Computed values

When the (111) surface of cubic Rh2CoAl (Fm-3m) is calculated with r2SCAN meta-GGA, the surface energy is 2.51 J/m2.

We ran r2SCAN+D4 on the (0001) surface of rhombohedral BiGeTe3 (R-3) and found that its surface energy is 0.12 J/m2.

We ran r2SCAN meta-GGA on ScPtIn (P-62m) and found that its formation energy is -1.03 eV/atom.

When RbLi2BO3 (Pnma) is calculated with DD-r2SCANH with spin-orbit coupling, the calculated band gap is 8.66 eV.